Computed values

[TASK on r2SCAN geometries] α-Ga2O3 (R-3c) with Ti on 6.25% of the Ga sites (2.6×10²¹ cm⁻³), periodic array of neutral dopants, at the undoped r2SCAN lattice, site symmetry 1, no spin-orbit coupling (remark: not checked against measurements; another form is close in energy, and other methods may prefer it): centroid of the lowest minority-spin Ti d-derived conduction-band level above the VBM = 6.15 eV, low-energy edge of the first minority-spin titanium d level in the conduction band, referenced to the valence band top = 5.99 eV, E_top − E_VBM of the lowest minority-spin Ti d resonance in the conduction band = 6.30 eV, fractional occupation of the lowest minority-spin Ti d level in the CB = 0.0 %, Ti site-projected fraction of the lowest minority-channel Ti d-like CB state = 79 %